DFT results

amorphous WO3 with 4.1 OH per nm² (a model of tungsten's native oxide) versus methylated amorphous SiO2 (a model of SiOCH), with 2.8 Si-CH3 and 1.4 OH per nm², initial uptake of bis(ethylcyclopentadienyl)ruthenium with no inhibitor, precursor at 10 Pa by transition-state theory on r²SCAN+rVV10 (no better than guessing on published processes) (remark: this method missed its lab check on sticking probabilities; first steps on ideal surfaces, not a film's selectivity; one patch of a glass that a learned potential made; the slab may have a lower form; this approach missed its lab check on selectivity; uptake on SiOCH may be too high; uptake on oxidised W may be too low) -> log10 of the uptake rate on oxidised W over that on SiOCH at 250 °C 10.7, log10 of the uptake rate on oxidised W over that on SiOCH at 350 °C 9.1